DFT-PBEsol gives tetragonal Sc3Ti3W2Zn4 (space group I4/mmm, tetragonal) (remark: doubtful: the cell and its end members may not have kept one structure) a mixing enthalpy with respect to P4/mmm Ti3WZn2 and P4/mmm Sc3WZn2 of 23.97 meV/atom.